First-principles data

At the DFT-PBEsol level, Pt2Ni3B2 (space group C2/m) (pressurized to 3 GPa) shows an average DOS within approximately ±0.2 eV of the Fermi level of 0.488 states/eV per atom.
According to r2SCAN+SOC, CaLaGa4 (space group F-43m) (in the CaLaAl4 lattice) has an average DOS within approximately ±0.2 eV of the Fermi level of 0.549 states/eV per atom.
According to DFT-HSE06, Y4SnSiS2 (space group I-4m2) has an average DOS within approximately ±0.2 eV of the Fermi level of 0.135 states/eV per atom.
At the r2SCAN+rVV10 level, Ge3S4Te2 (space group P3m1) (ε_biax = +1% in the (0001) plane) shows an average DOS within approximately ±0.2 eV of the Fermi level of 0.502 states/eV per atom.
According to LAK, LaPtGa5 (space group P4/mmm) (remark: doubtful) has an average DOS within approximately ±0.2 eV of the Fermi level of 0.375 states/eV per atom.
According to PBEsol+SOC, Ru2AlB2 (space group Cmmm) has an average DOS within approximately ±0.2 eV of the Fermi level of 0.334 states/eV per atom.
According to DFT-HSE06, AsTe (space group Fm-3m) (+3.6% shear strain between [001] and [110]) has an average DOS within approximately ±0.2 eV of the Fermi level of 0.471 states/eV per atom and an average Fermi velocity of 16.34 10⁵ m/s.
According to r2SCAN+rVV10, W2TiTe6 (space group P-6m2) has an average DOS within approximately ±0.2 eV of the Fermi level of 0.171 states/eV per atom.
At the N12 level, Ni2RhAl4 (space group R-3m) (on the lattice of Ir2RhAl4) shows an average DOS within approximately ±0.2 eV of the Fermi level of 0.300 states/eV per atom.
At the r2SCAN-L level, FeCo2PtN (space group P4/mmm) ((001) in-plane biaxial strain of +2%, no out-of-plane cell relaxation) shows an average DOS within approximately ±0.2 eV of the Fermi level of 0.654 states/eV per atom, a spin polarization near the Fermi level of -65.67 % and a largest local spin magnetic moment μ_spin of 2.759 μ_B.
According to DFT (LDA), CrPt4 (space group I4/m) (remark: not the ground state) has an average DOS within approximately ±0.2 eV of the Fermi level of 1.567 states/eV per atom, a spin polarization near the Fermi level of 24.20 % and a largest local spin magnetic moment μ_spin of 2.300 μ_B.
At the DFT (LDA) level, NbNiNO (space group P4/nmm) shows an average DOS within approximately ±0.2 eV of the Fermi level of 0.488 states/eV per atom.
According to TM, CoNi2Ga (space group P4/mmm) ((001) in-plane biaxial strain of -3%, no out-of-plane cell relaxation) has an average DOS within approximately ±0.2 eV of the Fermi level of 0.931 states/eV per atom, an average Fermi velocity of 2.199 10⁵ m/s, a spin polarization near the Fermi level of -73.86 %, a largest local spin magnetic moment μ_spin of 1.317 μ_B, a strain energy per atom of 30.68 meV per atom and a mean in-plane normal stress in the tension-positive convention of -12.84 GPa.
At the rev-vdW-DF2 level, Pd3Si (space group Pm-3m) shows an average DOS within approximately ±0.2 eV of the Fermi level of 0.291 states/eV per atom, an average Fermi velocity of 2.287 10⁵ m/s, a Hill shear modulus of 66.08 GPa, a Hill Young's modulus E_H of 177.6 GPa, a C11 of 250.6 GPa and a C12 of 159.0 GPa.
According to M11-L, Mo2ReS4Se2 (space group Cm) (at 1 GPa) has an average DOS within approximately ±0.2 eV of the Fermi level of 0.356 states/eV per atom.
According to GAM, YHfGe (space group P4/nmm) has an average DOS within approximately ±0.2 eV of the Fermi level of 0.884 states/eV per atom.